Calculations on the reaction SiH2Cl2(g) → SiHCl2* + H* (dissociative adsorption) at the two atoms of one dimer (bare Ge and bare Ge) on adsorbate-free Ge-terminated Si(001) surface with 2×1 periodicity (surface supercell of 2.36 nm²) with r2SCAN+rVV10 yield a product-state bond length of the newly formed Si–Ge bond of 2.37 angstrom and a product-state bond length of the newly formed H–Ge bond of 1.54 angstrom. Calculations on the reaction SiHCl3(g) → SiHCl2* + Cl* (dissociative adsorption) at the two atoms of one dimer (bare Ge and bare Ge) on 2×1-reconstructed Ge(001), otherwise H-terminated (surface supercell of 2.56 nm²) with r2SCAN+rVV10 yield a product-state bond length of the newly formed Si–Ge bond of 2.37 angstrom and a product-state bond length of the newly formed Cl–Ge bond of 2.19 angstrom.